DFT results

Within rMS-RPBEl, Ti₆AgSb₂ (P6̄2m, no. 189) is found to have a density of states within about 0.2 eV of the Fermi level of 0.825 states/eV per atom.

Within GGA-PBEsol, TiNbNi (I4mm, no. 107) is found to have a volume of 14.8 Å³ per atom.